Calculated properties

At the PET-MAD-S 1.6 (machine-learned potential) level, cesium silver yttrium chloride (Cs2AgYCl6) [Fm-3m, #225] (+1.5% uniaxial strain parallel to [001]) shows an E(ε) − E(0) of 0.771 meV atom⁻¹ and a σ (uniaxial, tension positive) of 0.496 GPa.